{"formula": "monoclinic BaNa2GeSSe3", "sg": "No. 8", "case": "+1% equibiaxial strain in (001)", "xc": "GLLB-SC", "conduction-band effective mass [m_0]": 0.55}
{"formula": "orthorhombic Zn3SeTe2", "sg": "No. 21", "case": "+1.5% equibiaxial strain in (001)", "xc": "HLE17", "conduction-band effective mass [m_0]": 0.08}
{"formula": "monoclinic CaAg2GeS3Se", "sg": "No. 4", "case": "in the unit cell of SrAg2GeS3Se", "xc": "DFT (r2SCAN)", "conduction-band effective mass [m_0]": 0.49}
{"formula": "monoclinic Mg2Pb5S5Se2", "sg": "No. 8", "case": "under uniaxial strain of -3% in the [010] direction", "xc": "DFT (r2SCAN)", "conduction-band effective mass [m_0]": 0.27}
{"formula": "B1 aluminum nitride", "case": "under uniaxial strain of -3% in the [110] direction, other dimensions fixed", "xc": "hybrid DFT (HSE06)", "conduction-band effective mass [m_0]": 0.35}
{"formula": "Ba3SnO4", "sg": "Amm2", "xc": "WC", "conduction-band effective mass [m_0]": 1.12}
{"formula": "trigonal zirconium molybdate", "sg": "No. 164", "case": "under uniaxial strain of +2% in the [1-100] direction, other dimensions fixed", "xc": "AK13", "conduction-band effective mass [m_0]": 0.97}
{"formula": "monoclinic Cd4SnSiO8", "sg": "No. 10", "case": "at p = 1.5 GPa", "xc": "LAK", "conduction-band effective mass [m_0]": 0.20}
{"formula": "marcasite iron disulfide", "case": "under uniaxial strain of +2.4% in the [010] direction, other dimensions fixed", "xc": "TPSS", "conduction-band effective mass [m_0]": 1.58}
{"formula": "monoclinic C7H6Bi2", "sg": "No. 4", "xc": "rVV10", "conduction-band effective mass [m_0]": 2.12}
{"formula": "orthorhombic tantalum(V) nitride", "sg": "No. 63", "case": "under uniaxial strain of -3% in the [100] direction", "xc": "DFT (r2SCAN)", "conduction-band effective mass [m_0]": 0.45}
{"formula": "rhombohedral In6MoO12", "sg": "No. 148", "xc": "r²SCAN+D3(BJ)", "remark": "doubtful", "conduction-band effective mass [m_0]": 2.50}